Q: What does r2SCAN on HSE06 geometries give for B on C's site next to O on C's site in 4H-SiC (P63mc) (4H polytype, charge 0, spin 1/2, on the hexagonal site of C and the quasi-cubic site of C, about Cs symmetry, nucleus: C with 4 Si at 1.87 to 1.88 Å, 1.87 Å from the atom with the most spin) (remark: in a test radical the isotropic part was over 25% off the all-electron value)?
A: The isotropic ¹³C hyperfine coupling constant is 10.3 MHz and the b(¹³C) (where A∥ = a + 2b) is 3.52 MHz.